Calculated properties

According to PET-OMat-S (machine-learned potential), InGaSe2 (space group P3m1) (remark: doubtful: it includes the strain energy of another functional's geometry) has a formation energy of -0.52 eV/atom. At the LAK level, SrCaScVO6 (space group I-4, no. 82) (remark: doubtful: it includes the strain energy of another functional's geometry) shows a formation energy of -3.28 eV/atom. At the DFT (LDA) level, cobalt hafnium silicide (Co2HfSi2) (space group I4/mmm, no. 139) (remark: doubtful: it includes the strain energy of another functional's geometry) shows a formation energy of -0.87 eV/atom. According to SevenNet-0 (machine-learned potential), Cu2GeTe3 (space group Imm2, no. 44) has a formation energy of -0.13 eV/atom. In experiments on Cu2GeTe3 (phase not stated), the formation enthalpy is -0.159 eV/atom (298 K, EMF). According to PET-OMat-S (machine-learned potential), Fe4Pt3Pd intermetallic (space group Cmmm, no. 65) has a formation energy of -0.20 eV/atom. At the PET-OMAD-S (machine-learned potential) level, Zn4Cd4S4Se3Te (space group Pm) shows a formation energy of -0.61 eV/atom. According to DFT-PBEsol, a 2D sheet of Y2C2IBr (remark: doubtful: it includes the strain energy of another functional's geometry) has a formation energy of -1.12 eV/atom. According to PET-MAD-S 1.6 (machine-learned potential), Sr2LaIn (space group Fm-3m) has a formation energy of -0.05 eV/atom. According to SevenNet-0 (machine-learned potential), Hf2Sn2S3Te3Se2 (space group Pm, no. 6) (remark: doubtful: it includes the strain energy of another functional's geometry) has a formation energy of -0.73 eV/atom. At the DFT-PBEsol level, CdPbSSe (space group I-4m2) shows a formation energy of -0.48 eV/atom. At the PBEsol+D3(BJ)-ATM level, a 2D sheet of TlGaTeS (space group R3m, no. 160) (layer number N = 1) shows a formation energy of -0.10 eV/atom. At the DFT-PBE level, zirconium titanium nitride (ZrTi2N3) (space group P2/m, no. 10) (remark: doubtful: it includes the strain energy of another functional's geometry) shows a formation energy of -1.66 eV/atom. According to DFT-PBE, defect chalcopyrite CdGa2Se4 has a formation energy of -0.63 eV/atom. At the PET-OMat-S+D3(BJ) (machine-learned potential) level, indium sulfide (InS) (space group P6_3/mmc, no. 194) shows a formation energy of -0.60 eV/atom. When InS (Pnnm) is measured, the formation enthalpy is -33.6 kcal/mol (298 K, combustion calorimetry). According to DFT (LDA), Cu3TaSeS3 (space group R3m, no. 160) (remark: doubtful: it includes the strain energy of another functional's geometry) has a formation energy of -0.59 eV/atom. According to DFT (r2SCAN), Ge7C (space group Cm, no. 8) (remark: doubtful: it includes the strain energy of another functional's geometry) has a formation energy of 0.28 eV/atom. At the r²SCAN+SOC level, Ga4AlAs4Sb (space group Cm, no. 8) (remark: doubtful: it includes the strain energy of another functional's geometry) shows a formation energy of -0.42 eV/atom. At the PET-OMat-S (machine-learned potential) level, La3YN4 (space group Pm-3m) shows a formation energy of -1.42 eV/atom. At the rev-vdW-DF2 level, a 2D sheet of ScGe2SbS5 (space group P3m1, no. 156) (layer number N = 1) shows a formation energy of -0.78 eV/atom. According to DFT-PBE, Co3AlFe2 intermetallic (space group P-3m1, no. 164) (remark: doubtful: it includes the strain energy of another functional's geometry) has a formation energy of -0.25 eV/atom. According to DFT (LDA), NiAl intermetallic (space group P6/mmm, no. 191) has a formation energy of -0.56 eV/atom. As measured, NiAl (β, Pm-3m) has a formation enthalpy of -118.5 kJ/mol, or -0.6141 eV/atom. At the PET-OMat-S (machine-learned potential) level, Cd4Se2STe (space group Pm, no. 6) shows a formation energy of -0.57 eV/atom. At the MACE-MPA-0+D3(BJ) (machine-learned potential) level, β-Ge3N4 shows a formation energy of -0.21 eV/atom. In experiments on Ge3N4 (phase not stated), the formation enthalpy is -15.1 kcal/mol (298 K). According to PET-OMAD-S (machine-learned potential), CsCl-type CsAu has a formation energy of -0.17 eV/atom.